r2SCAN with HSE06 band edges run on monoclinic ordered Ga0.125Al0.875N in Cm, Sn-for-Ga substitution, an ordered alloy, in the growth that favours it most, with chemical potentials relative to the elements of 0 eV for Sn and -0.27 eV for Ga (remark: not checked against measurements) finished: formation energy with Fermi level at valence band top (charge +1) = -0.67 eV, formation energy with Fermi level at valence band top (charge -1) = 8.43 eV, formation energy with Fermi level at valence band top (charge -2) = 14.21 eV, formation energy with Fermi level in mid gap = 1.94 eV
ωB97M-V//ωB97X-D3(BJ) run on gas-phase dissociative electron attachment e⁻ + SnMe2(OMe) → SnMe(OMe)⁻ + CH3 (remark: not checked against measurements) finished: thermochemical threshold energy at 0 K = 0.59 eV
r2SCAN with half a core hole run on amorphous mixed oxide of indium, gallium and zinc in the atomic proportions 3:1:2, O atom (of a hydroxyl; neighbours In at 2.20 Å (which has 6 O), In at 2.23 Å (6 O), In at 2.27 Å (5 O); H at 0.999 Å; 1.0 Å from the defect) at interstitial H (charge +1; as a hydroxyl; nearest metals In at 2.6 Å, In at 2.6 Å, In at 2.7 Å, Ga at 2.8 Å and Ga at 2.9 Å), 1 eV broadening, energy scale calibrated to ZnO's measured peak (remark: such values missed their lab check; a learned potential made the glass) finished: onset of the O K-edge absorption (where the cross-section reaches 0.25 Mb) = 533.20 eV, centroid of the O K-edge absorption (over 528 to 548 eV) = 540.03 eV, peak energy of the O K-edge absorption (1st of 2 peaks) = 534.7 eV, peak energy of the O K-edge absorption (2nd of 2 peaks) = 540.8 eV
PBEsol on rescaled r2SCAN geometries (VASP) run on cubic aluminum antimonide in F-43m, P substituting for Sb at an intrinsic stacking fault (ISF) on (111), charge 0, relative to its site in the bulk (remark: not checked against measurements) finished: site energy (0.5 Å from the fault's middle towards the anion face, in hexagonal stacking) = 0.017 eV, site energy (3.1 Å from the fault's middle towards the cation face, in hexagonal stacking) = 0.014 eV, site energy (4.0 Å from the fault's middle towards the anion face, in cubic stacking) = 0.005 eV
r2SCAN+rVV10 run on clean cubic TaN(100) in a distorted geometry, surface Ta atom (bonded to 5 N, and to F of the adsorbate; 0.5 Å below the adsorbate-free surface's top heavy atom; one of 2 alike) beside reacted CF4 (split into CF2 (on Ta) and 2 × F (on Ta)), coverage 0.65 per nm² (remark: the thin slab distorts; the surface is metastable, as it has a lower form; other products may be lower) finished: shortest bond length Ta-N = 2.19 Å, longest bond length Ta-N = 2.34 Å, bond length Ta-F (to the adsorbate) = 1.91 Å
RPBE ΔSCF on r2SCAN+rVV10 geometries run on bare Ir(111), S atom (bonded to 3 Ir of the surface) of reacted H2S (split into S (on Ir) and 2 × H (on Ir)), coverage 0.98 per nm² (remark: other products may be lower) finished: core-level S 2p3/2 binding energy (from the Fermi level, calibrated to one measured line) = 162.17 eV
HSE06 run on α-quartz silica in P3_221, interstitial O, in its lowest form at each charge (remark: the supercell may bias an open shell's anisotropy; not checked against measurements) finished: transition level above the valence band top at a hydrostatic volume change of -1.5% (-1/-2) = 4.466 eV, transition level above the valence band top at a hydrostatic volume change of +1.5% (-1/-2) = 4.337 eV, transition level above the valence band top at -2% biaxial strain in the (001) plane (-1/-2) = 4.694 eV, transition level above the valence band top at -1% strain under uniaxial stress along [100] in the most favourable orientation (-1/-2) = 4.487 eV, transition level above the valence band top at +1% strain under uniaxial stress along [100] in the most favourable orientation (-1/-2) = 4.345 eV
PBEsol ΔSCF on r2SCAN+rVV10 geometries run on bare Cu(111), Hf atom (bonded to 4 F, and to 2 Cu of the surface) of intact adsorbed HfF4, coverage 1.14 per nm² (remark: its lab check passed, but had no case like this; its calibration, in a metal, may not carry over; less sure for a transition metal in a compound) finished: core-level Hf 4f7/2 binding energy (from the Fermi level, calibrated to one measured line) = 16.27 eV
r2SCAN run on monoclinic hafnium oxide, Mg-for-Hf substitution, in its lowest form at each charge (remark: not checked against measurements) finished: transition level above valence band (0/-2) = 0.48 eV, pressure coefficient of the transition level's height above the valence band (0/-2) = 7 meV/GPa, pressure coefficient of the transition level's depth below the conduction band (0/-2) = -2 meV/GPa
PBEsol run on diffusion of the Si self-interstitial along the coincidence interface of tetragonal MoSi2(110) with bcc Ta(110), matched at 3:7 surface cells, rotated by 24.7°, Ta strained by 1.4% and -3.1% (remark: the same calculation in r2SCAN missed its lab check; an idealized interface) finished: migration barrier (along [-111]) = 1.17 eV, migration barrier (in the plane, perpendicular to [-111]) = 1.17 eV, migration barrier in the easiest direction minus the bulk's = 0.76 eV, migration barrier in the easiest direction minus the bulk's, plus the segregation energy = -3.03 eV
ωB97M-V/SMD//B3LYP-D4 run on Si nitride Si-N scission by H2SO4 (Si(NH2)3-N(SiH3)2 cluster, aqueous phase), 3 further explicit waters, etchant at 1 mol/L, its parts already together, associative path (remark: this method missed its lab check; the change with temperature is unreliable; probably overstates the barrier, as another protonated group would leave first; ωB97M-V's Si-N barriers are far below those from measured etch rates) finished: Gibbs energy barrier at 80 °C (largest rise from the reactants or any minimum reached first) = 84.9 kJ/mol, log10 of the Eyring rate per bond in s⁻¹ (80 °C, 1 mol/L of preassociated etchant) = 0.3, Gibbs energy barrier at 160 °C (largest rise from the reactants or any minimum reached first) = 87.5 kJ/mol, log10 of the Eyring rate per bond in s⁻¹ (160 °C, 1 mol/L of preassociated etchant) = 2.4
r2SCAN run on a-InGaZnO4 cooled at a rate of 270 × 10¹² K/s, In atom (bonded to 4 O; to 5 O without the defect; 3.67 Å from the defect) at an O vacancy (charge +2; the missing O was bonded to 1 In and 2 Ga; nearest metals Ga at 1.6 Å, Ga at 2.1 Å, In at 2.3 Å, In at 3.3 Å and Zn at 3.6 Å) (remark: not checked against measurements; a learned potential made the glass; includes a lasting rearrangement of the glass; without the cell's charged background, about 0.2 eV higher per unit of positive charge; with the core hole its sign may differ) finished: initial-state In 1s binding-energy shift (relative to its element's mean in the defect-free film) = 0.80 eV, initial-state In 1s binding-energy shift (relative to the same atom without the defect) = 0.18 eV
HSE06 + transition-state theory with r2SCAN prefactors run on an O vacancy holding two H in amorphous In-Zn oxide (In:Zn = 1:5), mean over sites (remark: a learned potential made the glass; not checked against measurements; a larger cell would probably lower r2SCAN's barrier at most sites) finished: log10 of the lowest-barrier hop's rate per second (charge 0, from two H on metals to one H on metal and a hydroxyl, at 100 °C) = -0.9, log10 of the lowest-barrier hop's rate per second (charge 0, from two H on metals to one H on metal and a hydroxyl, at 250 °C) = 3.1, log10 of the lowest-barrier hop's rate per second (charge 0, from two H on metals to one H on metal and a hydroxyl, at 400 °C) = 5.5
HSE06-D3(BJ)//r2SCAN+rVV10 run on a-TiO2 with an OH site density of 4.1 sites/nm², reaction O-H* + Mo(PhEt)2 → O-Mo(PhEt)(PhEt·H)* (Mo(PhEt)2 = bis(ethylbenzene)molybdenum), 1.46 nm² cell (remark: not checked against measurements; a structure isn't fully relaxed; one patch of a glass that a learned potential made) finished: reaction energy (from the separated reactants to the adsorbed products) = -1.45 eV
PBE0-D3(BJ)//ωB97X-D3(BJ) run on bond scission in a free MoCl5(OH) molecule to form MoCl5 and OH (remark: not checked against measurements) finished: bond dissociation energy at 0 K = 1.86 eV
RPBE + transition-state theory with r2SCAN vibrations run on NbSi2 in P6222, stoichiometric crystal (remark: the same calculation in r2SCAN missed its lab check on diffusion in compounds; a lower path may exist) finished: Arrhenius activation energy at 300 °C of the net-transport (not tracer) diffusivity of whole formula units (in the basal plane) = 6.16 eV, log10 of the net-transport (not tracer) diffusivity of whole formula units in cm²/s at 100 °C (in the basal plane) = -82.6, log10 of the net-transport (not tracer) diffusivity of whole formula units in cm²/s at 300 °C (in the basal plane) = -53.5, log10 of the net-transport (not tracer) diffusivity of whole formula units in cm²/s at 400 °C (in the basal plane) = -45.5
PBEsol run on rutile-type TiO2 with 2 substitutional Al on the Ti sublattice and 1 vacancy on the O sublattice per 8-formula-unit cell, lowest arrangement found, (100) film at +2% biaxial strain, space group P1, the ideal rutile cell's axes, single domain at 0 K and fixed strain (remark: the same calculation in r2SCAN+rVV10 missed its lab check; the cell is polar, so this may be a frozen ferroelectric's response; undoped rutile TiO2 comes out much too soft) finished: mean static permittivity = 52.9, static permittivity normal to the film = 28.5, static permittivity along a = 28.5, static permittivity along b = 31.2, static permittivity along c = 99.1
r2SCAN+rVV10//rev-vdW-DF2 run on Al(C2H5)3Br on Al-terminated Al3Ti(110) (remark: the same calculation in rev-vdW-DF2 missed its lab check) finished: formation energy (against Al(s), HBr(g), CH4(g) and H2(g)) = 2.33 eV
RPBE on rescaled r2SCAN geometries run on hexagonal ruthenium in P6_3/mmc, unsupported 2.99-nm-thick nanosheet with (0001) faces, made, 14 atomic layers, with 7.9 O atoms/nm² adsorbed in an ordered layer on the top face (remark: this method missed its lab check on elements' work functions) finished: work function (mean of the top and bottom faces) = 5.18 eV
r2SCAN+rVV10 run on substitutional Y on the Hf site with a paired O vacancy at the 180° domain boundary on the (110) plane in polar Pca2₁ Hf0.5Zr0.5O2, with the tetragonal pattern reversed and the polar layers in register, cations ordered in planes that alternate along c, charge +1, defect at (0, 0, 0) and (0.25, -0.25, -0.25) of the non-polar parent's cell, 3-fold O site, one defect per 74 Å² of wall, wall moving with oxygen crossing the cation plane (remark: not checked against measurements; the defect changes its form as the wall passes; a layer can be half reversed, so the wall's places are only nominal; the wall slides freely from some places; depends on the cell's width; uncorrected for its images' field, which can attract the wall) finished: highest overall climb for the wall to pass the defect (easier direction) = 1.070 eV, highest overall climb for the wall to pass the defect (harder direction) = 1.338 eV
r2SCAN+rVV10 on rescaled rev-vdW-DF2 geometries run on substitutional B at the Ru site 1.3 Å below the Al-terminated RuAl(100) surface, B relaxes off the site (remark: the same calculation in rev-vdW-DF2 missed its lab check on pure metals) finished: substitution energy (B taken from gaseous BH3 minus 3/2 H2, Ru returned to solid Ru) = 1.77 eV, segregation energy (from the like site 4.3 Å deep, negative if this site is favored) = 0.40 eV
harmonic transition-state theory on optB88-vdW//rev-vdW-DF2 run on conversion of adsorbed CH3C(CH3)O and adsorbed oxygen into adsorbed CH3C(CH2)O and adsorbed OH on Mo(110) (remark: the same calculation in rev-vdW-DF2 missed its lab check on barriers) finished: log10 of the forward rate constant in s⁻¹ (200 °C, per site at unit coverages) = -1.2, log10 of the forward rate constant in s⁻¹ (300 °C, per site at unit coverages) = 1.2, log10 of the forward rate constant in s⁻¹ (400 °C, per site at unit coverages) = 3.0, log10 of the backward rate constant in s⁻¹ (300 °C, per site at unit coverages) = 6.1
r2SCAN+rVV10 run on substrate-free Hf0.5Zr0.5O2 film with a thickness of 8 cation layers, cut parallel to the (110) plane of the polar Pca21 crystal, polar axis c, Hf and Zr in alternate planes, with 1 × (3 O replaced by 2 N) on each face per 37 Å² cell (remark: not checked against measurements) finished: mean bond length of N bound to 4 cations (inside the film) = 2.16 Å, mean Bader charge of N bound to 4 cations (inside the film) = -1.67 e
optB88-vdW//rev-vdW-DF2 run on the reaction Ti(N(CH3)2)* → Ti(CH3NCH2)* + H* on Si-terminated C54-TiSi2(111) (remark: this method puts whole depositions too far uphill) finished: reaction energy (each species adsorbed separately) = 0.49 eV